{"formula": "BaLi2Te5Y2Zr", "sg": "P3m1", "xc": "r2SCAN", "energy of formation [eV/atom]": -1.36}
{"formula": "LaAgSn2(P2S6)2", "sg": "P1", "xc": "r2SCAN", "energy of formation [eV/atom]": -0.65}
{"formula": "C3Th4", "sg": "Pm-3m", "case": "non-spin-polarized", "measured": "ThC0.75 (alloy, Fm-3m): formation enthalpy -16.6 kcal/mol (298 K, oxygen bomb calorimetry)", "xc": "r2SCAN", "energy of formation [eV/atom]": -0.32}
{"formula": "S4Tm3", "sg": "C2/m", "xc": "r2SCAN+rVV10", "energy of formation [eV/atom]": -2.41}